Computed values

Compound & Symmetry & Case & Theory & Remark & ΔE_sub [eV] \\
\hline
zeta-Cu10Sn3 & P63/m, #176 & Pb_{Sn} center, sublattice concentration 1/6 & HSE06 hybrid DFT & doubtful: it includes the strain energy of another functional's geometry & 0.68 \\